With PBEsol, we obtain for tungsten disilicide (I4/mmm) (C11b structure, uniaxial compression along [001], all other stress components relaxed) (remark: past the first instability in r2SCAN) a true compressive stress (at 18% compressive strain) of 165.3 GPa, a true compressive stress (at 20% compressive strain) of 197.1 GPa, a true compressive stress (at 22% compressive strain) of 238.1 GPa, a true compressive stress (at 24% compressive strain) of 285.2 GPa, a true compressive stress (at 26% compressive strain) of 339.6 GPa and a true compressive stress (at 28% compressive strain) of 399.1 GPa. Calculations on the gas-phase dissociative ionization e⁻ + SnH(vinyl) → SnH⁺ + C2H3 + 2 e⁻ with r²SCAN-D4//ωB97X-D3(BJ) (remark: not checked against measurements) yield a thermochemical threshold energy at 0 K of 9.99 eV. Calculations on N_i diffusion in niobium (Im-3m) (exposed to NH3 and H2 at 1 bar each, extrapolated from infinite dilution, ignoring compound formation) with r²SCAN+rVV10 + harmonic transition-state theory on rescaled r²SCAN geometries and vibrations (remark: the same calculation in r2SCAN missed its lab check on diffusivities; beyond the dilute limit, so only a formal value) yield a log10 of the permeability in atoms/(m s) (100 °C) of 35.0, a log10 of the permeability in atoms/(m s) (400 °C) of 30.0 and a log10 of the permeability in atoms/(m s) (800 °C) of 28.0. With r²SCAN with HSE06 band edges, we obtain for a chromium atom occupying a silicon lattice site (Cr_Si) in quartz (silica) (P3_221) (remark: a charge may not be stable; this method missed its lab check) a lowest stable charge of -2 e. With transition-state theory on r²SCAN+rVV10, we obtain for the reaction [C5H4N]* + HfCp(NMe2)3 → NMe2* + [C5H4N]Hf(C5H5)(NMe2)2* (HfCp(NMe2)3 = (cyclopentadienyl)tris(dimethylamido)hafnium) at a full inhibitor layer of pyridine (bound by pyridine → C5H4N* + ½ H2; 4.7 per nm²) on bare Cu(111) (1.48 nm² cell, gas at 10 Pa) (remark: not checked against measurements; from a constrained structure, not a true saddle; the final products' energy is unknown; with estimated vibrations) a log10 of the net rate per site in s⁻¹, ignoring competing reactions (150 °C) of -64.5, a log10 of the net rate per site in s⁻¹, ignoring competing reactions (250 °C) of -52.6 and a log10 of the net rate per site in s⁻¹, ignoring competing reactions (350 °C) of -44.6. Calculations on the ligand redistribution TiCl4(g) + SiH2I2(g) → TiCl3I(g) + SiH2ClI(g) with PW6B95-D3(BJ)//ωB97X-D3(BJ) (remark: not checked against measurements) yield a reaction enthalpy at 298 K of -4.3 kJ/mol. With LDA on r²SCAN+rVV10 geometries, we obtain for a Pca2_1 Hf0.5Zr0.5O2 (001) slab in vacuum (6 cation layers) ([001] polar axis, alternating Hf/Zr cation planes, F⁻ adsorption on the positive face and F-for-O substitution on the negative face, 3 of each per 53 Å² (1×2) cell) (remark: not checked against measurements; it may have no barrier to the lower form; only metastable) a vacuum level at the polarization's positive face minus that at its negative face of -0.17 eV. Calculations on a defect pair of a fluorine atom occupying a nitrogen lattice site and a vacant gallium site (F_N–Va_Ga) in wurtzite gallium nitride (charge +2, spin 3/2, about Cs symmetry, nucleus: Ga with 4 N at 1.93 to 1.94 Å, 1.93 Å from the atom with the most spin, mean of 2 alike, the higher in isotropic coupling's size of 2 such) with r²SCAN on HSE06 geometries (remark: a state with opposed spins is lower; the ground state is unsure; the isotropic part lacks core polarization; in a test radical the isotropic part was over 25% off the all-electron value) yield an isotropic ⁶⁹Ga hyperfine coupling a of -38.1 MHz and an axial ⁶⁹Ga hyperfine coupling b (A∥ = a + 2b) of -0.38 MHz. With LAK ΔSCF on r²SCAN geometries, we obtain for a Zn atom (neighbours O at 2.00, 2.01, 2.03, 2.03 and 2.17 Å; nearest metal In at 3.04 Å; 2.41 Å from the defect) at interstitial H (charge +1; as a hydroxyl; nearest metals Zn at 2.3 Å, Zn at 2.4 Å, Zn at 2.5 Å, In at 2.5 Å and In at 2.7 Å) in InGaZnO4 in the amorphous state (remark: not checked against measurements; a learned potential made the glass; without the cell's charged background, about 0.2 eV higher per unit of positive charge) a core-level Zn 2p binding-energy shift (relative to its element's mean in the defect-free film) of -0.19 eV. Calculations on the Al adatom on Al-terminated CsCl-type NiAl(111) (ideal cut, lowest-energy termination) with r2SCAN (remark: not checked against measurements; this ideal face wouldn't be stable in equilibrium) yield a Vineyard attempt frequency of 4.7 THz and a magnitude of the saddle's imaginary frequency of 1.6 THz. Calculations on the gallium–vacancy pair (Ga_Si–Va_Si) in diamond cubic silicon (Fd-3m) (charge 0, spin 1/2, about Cs symmetry, nucleus: Si with 4 Si at 2.36 Å, 5.92 Å from the atom with the most spin) with HSE06 (remark: the isotropic part lacks core polarization) yield a principal ²⁹Si hyperfine value (smallest in size) of -8.84 MHz, a principal ²⁹Si hyperfine value (middle in size) of -9.24 MHz and a principal ²⁹Si hyperfine value (largest in size) of -13.8 MHz. Calculations on gaseous BCl(NMe2)2 (name: chlorobis(dimethylamino)borane) with binary-encounter-Bethe (BEB) theory on Hartree-Fock orbitals with an ωB97M-V threshold (remark: not checked against measurements) yield an electron-impact ionization rate coefficient (Maxwellian electrons, kT = 2 eV) of 5.1e-16 m³/s, an electron-impact ionization rate coefficient (Maxwellian electrons, kT = 3 eV) of 3.8e-15 m³/s, an electron-impact ionization rate coefficient (Maxwellian electrons, kT = 5 eV) of 2.4e-14 m³/s and an electron-impact ionization rate coefficient (Maxwellian electrons, kT = 10 eV) of 1.3e-13 m³/s. With ωB97M-V//r²SCAN+rVV10, we obtain for HfCl4 adsorbed on a full inhibitor layer of acetic acid (bound by AcOH + OH* → C2H3O2* + H2O; 4.1 per nm²) on amorphous MoO3 surface bearing 4.1 OH groups per square nanometer, a model of the native oxide on Mo metal (supercell area of 1.46 nm²) (remark: not checked against measurements; a structure isn't fully relaxed; includes a rearrangement of the surface; one patch of a glass that a learned potential made; the reference layer relaxed to a lower form) a molecular adsorption energy (negative if bound) of -1.30 eV. With rev-vdW-DF2, we obtain for the reaction Al(CH3CH(CH2)CH3)(N(CH3)2)* → Al(N(CH3)2)* + CH3CH(CH2)CH3* on Al-terminated γ-TiAl(110) (remark: this method puts whole depositions too far uphill) a reaction energy (each species adsorbed separately) of 0.86 eV. With ωB97M-V//PBE0-D3(BJ), we obtain for the gas-phase reaction NbBr5 → NbBr4 + Br (remark: not checked against measurements; unsure, as CCSD(T) disagrees) a reaction enthalpy at 298 K of 180.8 kJ/mol. Calculations on an O atom (bonded to 2 In and 1 Ga; 3.91 Å from the defect) at an O vacancy holding two H (charge +2; as one H on metal and a hydroxyl; the missing O was bonded to 4 In; nearest metals In at 2.1 Å, In at 2.2 Å, In at 2.3 Å, In at 2.7 Å and In at 3.6 Å) in amorphous In-Ga-Zn oxide (In:Ga:Zn = 4:1:1) with HSE06 on r²SCAN geometries (remark: such values missed their lab check; a learned potential made the glass; includes a lasting rearrangement of the glass) yield a quadrupole coupling C_Q of ¹⁷O of 3.96 MHz.